ωB97M-V/SMD//B3LYP-D4 with no outer waters predicts that the [Ga(C₅H₇O₂)(H₂O)₄]2+ cation in aqueous media (octahedral, singlet, ligand bound by 2 carbonyl O; ligand, in any protonation state: acetylacetonate) has a lowest Wiberg bond order from Ga to the ligand's carbonyl O of 0.48, a highest Wiberg bond order from Ga to the ligand's carbonyl O of 0.49, a lowest Ga–H2O bond order (Wiberg) of 0.37 and a max. WBI(Ga–OH2) of 0.38.
DFT (LDA) predicts that a 5-layer stack of WS2 in AbA CaC AbA BcB CaC stacking (stacking sequence read from the bottom up, capital letters denote anions) (remark: not checked against measurements) has an interlayer spacing between layers 1 and 2 from the bottom (nearest atomic planes) of 2.939 Å, an interlayer spacing between layers 2 and 3 from the bottom (nearest atomic planes) of 2.944 Å, an interlayer spacing between layers 3 and 4 from the bottom (nearest atomic planes) of 2.943 Å and an interlayer spacing between layers 4 and 5 from the bottom (nearest atomic planes) of 2.937 Å.
transition-state theory with Eckart tunneling on r²SCAN-D4//ωB97X-D3(BJ) gives the vapor-phase ligand metathesis of WCl₆ with Al(C₂H₅)₃ giving W(C₂H₅)Cl₅ and Al(C₂H₅)₂Cl (remark: not checked against measurements) a log₁₀[k∞(100 °C)/(cm³ molec⁻¹ s⁻¹)] of -25.3, a log₁₀[k∞(200 °C)/(cm³ molec⁻¹ s⁻¹)] of -23.3, a log₁₀[k∞(300 °C)/(cm³ molec⁻¹ s⁻¹)] of -21.9 and a log₁₀[k∞(400 °C)/(cm³ molec⁻¹ s⁻¹)] of -20.9.
ωB97M-V without VV10//ωB97X-D3(BJ) predicts that gaseous Ir(Me-amd)(CO)2 (name: dicarbonyl(N,N'-dimethylacetamidinato)iridium) has a dipole moment μ of 4.81 D.
LC-ωPBE-D3(BJ)/SMD//B3LYP-D4 predicts that the splitting of the Zr–N bond of Zr(OH)₃-NHZr(OH)₃ (a molecular model of the oxidised surface of zirconium nitride) on reaction with HF in water (3 additional explicit water molecules, 1 M etchant, pathway in which the metal first binds the incoming group) (remark: this method missed its lab check; includes the metal's uptake of water; the metal may hold too few waters; forms with a further bridge, which can be much lower, were left out) has a G(reactant complex) − G(separated reactants) at 25 °C of -144.6 kJ/mol, a free energy of the Zr–F bond-forming transition state TS1 relative to the isolated reactants at 25 °C of -121.3 kJ/mol, a relative Gibbs energy ΔG of the intermediate (bond uncleaved, incoming non-water group bound to the metal, 25 °C, separated reactants as zero) of -174.4 kJ/mol and a ΔGPC relative to isolated reactants (T = 25 °C) of -230.0 kJ/mol.
LAK on r²SCAN geometries predicts that an O atom (bonded to 4 Ga; 3.01 Å from the defect) at interstitial H (charge -1; as H on metal; nearest metals Ga at 1.5 Å, Ga at 2.7 Å, Ga at 2.9 Å, Ga at 3.1 Å and Ga at 3.4 Å) in amorphous Ga₂O₃ (a-Ga₂O₃) (remark: such values missed their lab check; a learned potential made the glass; usually not the lowest form at this charge) has a nuclear quadrupole coupling constant C_Q of ¹⁷O of -1.82 MHz.
r²SCAN+rVV10 gives wurtzite AlN with Zn on 8.33% of the cation sites and Zr on 8.33% of the cation sites ((0001) film at -2% biaxial strain, one quasi-random Al40Zn4Zr4N48 cell, single domain) (remark: not checked against measurements) an elastic tensor component C11 of 388 GPa, an elastic tensor component C12 of 169 GPa, an elastic tensor component C13 of 122 GPa, an elastic tensor component C33 of 375 GPa and an elastic tensor component C44 of 94 GPa.
DFT-r2SCAN predicts that YCo2B2 in I4/mmm (remark: not checked against measurements) has a PDOS_Y-s(EF)/ΣPDOS(EF) of 1 %, an Y p-orbital share of the PDOS at EF of 1 %, a PDOS_Y-d(EF)/ΣPDOS(EF) of 23 %, a PDOS_Co-s(EF)/ΣPDOS(EF) of 1 %, a Co p-orbital share of the PDOS at EF of 2 % and a PDOS_Co-d(EF)/ΣPDOS(EF) of 49 %.
r²SCAN+rVV10 gives a free-standing (001) slab of tetragonal (P42/nmc) ZrO₂ with 6 cation layers (Miller indices based on a 3.6 × 3.6 × 5.2 Å unit cell, each surface carrying 2 extra O in peroxide form per 26 Å² cell) (remark: not checked against measurements; rough) a singlet-to-triplet excitation energy of 3.9 eV.
ωB97M-V//ωB97X-D3(BJ) predicts that the gas-phase ligand exchange Ir(acac)(CO)2 + BH3 → IrH(CO)2 + BH2OC(CH3)(CHC(CH3)(O)) (acac: acetylacetonate) has an Eckart tunneling correction factor for the highest transition state at 100 °C of 1, an Eckart tunneling correction factor for the highest transition state at 200 °C of 1, an Eckart tunneling correction factor for the highest transition state at 300 °C of 1 and an Eckart tunneling correction factor for the highest transition state at 400 °C of 1.
B2GP-PLYP-D3(BJ)//ωB97X-D3(BJ) gives the gas-phase dissociation InMe(O2CH) → InMe + O2CH (remark: not checked against measurements) a bond dissociation energy D_0 of 3.10 eV.
transition-state theory on optB88-vdW//r²SCAN+rVV10 (no better than guessing on published processes) gives the initial uptake of MoCl5 after the inhibitor isopropanol (100 Pa; a layer with a one-molecule gap in each cell wherever it stays) on pristine W(110) compared with an amorphous Si₃N₄ surface carrying 4.3 NH₂ and 4.3 NH groups per nm² (under 10 Pa of precursor) (remark: r2SCAN+rVV10 missed its lab check on sticking probabilities; first steps on ideal surfaces, not a film's selectivity; one patch of a glass that a learned potential made; the slab has a lower form; this approach missed its lab check on selectivity; uptake on Si3N4 is rough; uptake on W(110) is rough) a decadic logarithm of the uptake rate ratio r(W(110))/r(Si₃N₄) at 250 °C of 0.0, a decadic logarithm of the uptake rate ratio r(W(110))/r(Si₃N₄) at 400 °C of 0.0 and a decadic logarithm of the uptake rate ratio r(W(110))/r(Si₃N₄) at 550 °C of 0.4.
RPBE + defect scattering theory gives a vacancy on the silicon sublattice in platinum monosilicide (PtSi) in Pnma, #62 (remark: not checked against measurements; the crystal distorts easily, so it may depend on the cell) a Δρ0,avg/c in the dilute limit of 17.6 μΩ cm per at.%.
r²SCAN-D4//ωB97X-D3(BJ) predicts that the gas-phase dissociative electron attachment e⁻ + ZnH(OMe) → ZnH⁻ + OCH3 (remark: not checked against measurements) has a thermochemical reaction threshold ΔE(0 K) of 2.75 eV.
PBE0-D3(BJ)//ωB97X-D3(BJ) predicts that the gas-phase dissociative electron attachment e⁻ + Sn(nBu)Cl2 → SnCl2⁻ + nBu (remark: not checked against measurements) has a thermochemical reaction threshold ΔE(0 K) of -0.69 eV.
r²SCAN with semicore states gives a Zn atom (bonded to 4 O at 1.90 to 1.99 Å) in In-Ga-Zn oxide (amorphous, 1:3:6 metal atomic ratio) (quenched structure 4, no defects) (remark: such values missed their lab check; a learned potential made the glass) a ⁶⁷Zn NMR quadrupolar coupling parameter C_Q of -13.3 MHz.
r²SCAN-D4//ωB97X-D3(BJ) gives the gas-phase EI fragmentation pathway CH₂ + e⁻ → CH + H⁺ + 2e⁻ (remark: not checked against measurements) a thermochemical reaction threshold ΔE(0 K) of 18.30 eV.
BEEF-vdW on rev-vdW-DF2 geometries predicts that an ordered monolayer of the aminosilane C16H34F3NSi (O-H* + R-SiMe2(NMe2) → O-SiMe2R* + HNMe2, R = 12,12,12-trifluorododecyl) on hydroxylated (0001) surface of α-quartz SiO₂ (geminal silanols, 9.7 OH/nm²) (remark: not checked against measurements; a small difference, which magnifies errors) has an energy change per molecule added on taking the packing density from 1.95 to 2.44 per nm² (negative if energy is released) of -1.2 eV and an energy change per molecule added on taking the packing density from 2.44 to 3.25 per nm² (negative if energy is released) of 1.2 eV.
r²SCAN+rVV10 predicts that wurtzite GaN with Ca on 33.3% of the cation sites and Ta on 16.7% of the cation sites (stress-free, one quasi-random Ga24Ca16Ta8N48 cell, uniform polarization reversal through the layered hexagonal structure) (remark: this method missed its lab check; real films switch at far lower fields) has an intrinsic coercive field for forward switching, from the steepest slope of the energy path of 12.9 MV/cm and an ideal coercive field from the steepest point of the switching energy profile, backward of 16.7 MV/cm.
ωB97M-V//r²SCAN+rVV10 predicts that HfCl₄ on the chlorinated rutile TiO₂(110) surface carrying 2.6 terminal and 2.6 bridging Cl atoms per nm² (0.87 intact molecules per nm²) (remark: not checked against measurements; depends on the slab's thickness) has an adsorption energy, defined as E(adsorbate/surface) − E(surface) − E(free adsorbate) of -1.13 eV.
r²SCAN+rVV10 gives the etch step *Ga + *OH + HCl(g) → *Ga-Cl + H2O(g) (HCl turning OH into H2O) on (0001)-oriented GaN whose top Ga sites are 75% OH-covered and otherwise H₂O-covered (1.05 nm² slab cell) (remark: other bonds change too; the polar slab has an unscreened field; the surface is metastable, as it has a lower form) a ΔZPE of reaction (separated reactants → separated products) of 0.05 eV.
PBE0-D3(BJ)//ωB97X-D3(BJ) predicts that the gas-phase dissociative ionization e⁻ + ZnMe(OH) → Zn(OH)⁺ + CH3 + 2 e⁻ (remark: not checked against measurements) has a thermochemical reaction threshold ΔE(0 K) of 11.86 eV.
LAK on r²SCAN geometries predicts that an O atom (bonded to 2 In and 1 Ga; 2.92 Å from the defect) at an O vacancy (charge 0; the missing O was bonded to 3 In; nearest metals In at 1.6 Å, In at 2.0 Å, In at 2.2 Å, Ga at 3.0 Å and Zn at 3.2 Å) in In-Ga-Zn oxide (amorphous, 4:2:3 metal atomic ratio) (remark: such values missed their lab check; a learned potential made the glass) has a nuclear quadrupole coupling constant C_Q of ¹⁷O of 3.93 MHz.
transition-state theory on r²SCAN+rVV10 predicts that (cyclopentadienyl)tris(dimethylamido)hafnium adsorbed on a full inhibitor layer of 3-hexyne (bound by hexyne + H* → C6H11*; 2.5 per nm²), less one molecule per cell, on amorphous HfO₂ with 6.7×10¹⁴ OH/cm² (10 Pa gas pressure, 1.19 nm² cell) (remark: not checked against measurements; one patch of a glass that a learned potential made; with estimated vibrations) has a log10 of the equilibrium fractional coverage by the intact molecule at 250 °C, ignoring reactions of -5.7.
HSE06 + Boltzmann transport with a constant mean free path predicts that Pb3 Sn1 Zr5 in P6₃/mcm, #193 (r2SCAN-optimized geometry) (remark: not checked against measurements) has a transverse ordinary magnetoresistance Δρ/ρ0 (three-axis mean, B × mean free path = 100 T·nm) of 4.4 %, a transverse ordinary magnetoresistance Δρ/ρ0 (three-axis mean, B × mean free path = 1000 T·nm) of 84 %, a longitudinal orbital MR ratio [ρ(B) − ρ(0)]/ρ(0) at Bℓ = 100 T nm, three-axis mean of 1.8 % and a longitudinal orbital MR ratio [ρ(B) − ρ(0)]/ρ(0) at Bℓ = 1000 T nm, three-axis mean of 24 %.
r²SCAN+rVV10 on rescaled rev-vdW-DF2 geometries gives C migration toward the interior of molybdenum at its stepped (321) surface (1.8 carbon atoms nm⁻², surface to subsurface (depth ≤ 2.15 Å), most stable site in each region) an overall activation energy (no ZPE) of 1.89 eV.
HSE06-D3(BJ)//r²SCAN+rVV10 predicts that the reaction C3H9OSi* + H* → C3H10OSi at a full inhibitor layer of (dimethylamino)trimethylsilane (bound by SiMe3(NMe2) + H* → SiC3H9* + C2H7N; 3.4 per nm²) on amorphous InGaZnO₄ with 6.9×10¹⁴ OH/cm² (in-plane cell area 1.16 nm²) (remark: r2SCAN+rVV10 missed its lab check on layers' densities and losses; one patch of a glass that a learned potential made; the slab has a lower form) has a heat of reaction at the DFT energy level (ΔE), to adsorbed products of 1.39 eV, a reaction energy including product desorption of 2.87 eV and a desorption energy of the gaseous by-product of 1.49 eV.
transition-state theory on HSE06-D3(BJ)//r²SCAN+rVV10 predicts that the etch step (*Ge)(*Si)SiF2 + HF(g) → (*Si)SiF3 + *GeH (HF breaking the Si-Ge back bond; once the site has reacted with 1 F2; Ge in place of one of the site's Si neighbours) on Si(100)-(2×1), with one F on each dimer atom (1.18 nm² cell) (remark: r2SCAN+rVV10 missed its lab check on barriers) has a log10 of the gas-surface reaction rate per open site in s⁻¹ at 1 Torr and 25 °C, gas phase as the initial state of -16.7, a log10 of the gas-surface reaction rate per open site in s⁻¹ at 1 Torr and 250 °C, gas phase as the initial state of -8.4, a log10 of the gas-surface reaction rate per open site in s⁻¹ at 1 Torr and 600 °C, gas phase as the initial state of -3.9, a log10 of the unimolecular rate constant in s⁻¹ at 25 °C, adsorbed state to transition state of -10.8 and a log10 of the unimolecular rate constant in s⁻¹ at 250 °C, adsorbed state to transition state of -1.0.
HISS predicts that Cl-decorated O vacancy near the interface of amorphous Al₂O₃ on amorphous InGaZnO₄ (6.4 Å from interface 1 on the amorphous InGaZnO₄ side) (remark: one site in one model; a metastable level in HSE06; includes a wider rearrangement of the stack; the same calculation in HSE06 missed its lab check) has a thermodynamic charge-state transition energy (+3/+2) measured from the valence band top of amorphous InGaZnO₄ of 1.49 eV and a thermodynamic charge-state transition energy (+2/+1) measured from the valence band top of amorphous InGaZnO₄ of 1.35 eV.
ωB97X-D3(BJ) predicts that the homogeneous gas-phase silylation step AlH(CH₃)₂ + SiH₂Cl₂ → Al(SiHCl₂)(CH₃)₂ + H₂ has a new Al–Si bond length in the first product of 2.44 Å, a Mayer bond order of the first product's new aluminum–silicon bond of 0.80, a Hirshfeld charge of Al in the first product of 0.51 e, a distance between the two newly bonded H atoms in the second product of 0.76 Å and a Mayer bond index for the second product's new H-H bond of 1.00.
RPBE//r²SCAN+rVV10 gives the reaction RuCp2 → Ru(C5H5)* + C5H5* (dissociative adsorption) on bare Ta(110) facet (in-plane supercell area 1.23 nm²) (remark: not checked against measurements) an energy change on going from the separated reactants to the product of -2.49 eV and an energy of reaction from isolated reactants to product, at the best site identified of -2.66 eV.
HSE06 on r²SCAN+rVV10 geometries gives antipolar orthorhombic (Pbca) HfO2 with Ce on 6.25% of the cation sites (clamped to the polar phase's (111) plane at -3% biaxial strain, in its own lowest orientation, one quasi-random Hf30Ce2O64 cell) (remark: not checked against measurements) a theoretical energy gap (counting any defect levels) of 4.3 eV.